Calculations on the InSiTe3 (0001) surface in P-31m (outermost layer 3 Te, subsurface Si) with r2SCAN+rVV10 yield a cleavage energy of 17.4 meV/Å^2 and an isotropic part of the surface stress tensor (positive for tension) of 0.0 N/m.

Calculations on the orthorhombic Ta2NiSe5 (010) surface (outermost layer 2 Se, subsurface 2 Se and Se) with r2SCAN+rVV10 yield a cleavage energy of 21.4 meV/Å^2 and an isotropic part of the surface stress tensor (positive for tension) of 0.1 N/m.

Calculations on the (001) surface of YCI in C2/m (ending in I over Y) with r2SCAN+rVV10 yield a cleavage energy of 15.3 meV/Å^2 and an isotropic part of the surface stress tensor (positive for tension) of 0.0 N/m.

With r2SCAN+rVV10, we obtain for the Nb3Cl8 (0001) surface in P-3m1 (outermost layer Cl, subsurface 3 Cl) a cleavage energy of 17.2 meV/Å^2 and an isotropic part of the surface stress tensor (positive for tension) of 0.0 N/m.